formula; space group; case; functional; remark; ⁶⁹Ga principal hyperfine coupling constant (smallest in magnitude) [MHz]; ⁶⁹Ga A-tensor eigenvalue of intermediate magnitude [MHz]; ⁶⁹Ga principal hyperfine coupling constant (largest in magnitude) [MHz]
wurtzite GaN; P63mc; As on Ga's site, charge +1, spin 1/2, about C3v symmetry, nucleus: Ga with 4 N at 1.95 Å, 3.03 Å from the atom with the most spin; hybrid DFT (HSE06); "this charge is never the stable one; the isotropic part lacks core polarization"; -9.29; -11.0; -11.0